Calculated properties

Task: estimate the PBEsol on HSE06 geometries result for Mg on Ga's site next to Mn on Ga's site in wurtzite GaN (space group P63mc) (charge +1, spin 1, about Cs symmetry, nucleus: Mn with 4 N at 1.76 to 1.82 Å, part of the defect and with the most spin) (remark: transition-metal guests' couplings missed their lab check; the orbital term is left out, and may be large).
Answer: ⁵⁵Mn isotropic hyperfine coupling constant -83.9 MHz and axial hyperfine constant b(⁵⁵Mn) (A∥ = A_iso + 2b) 11.5 MHz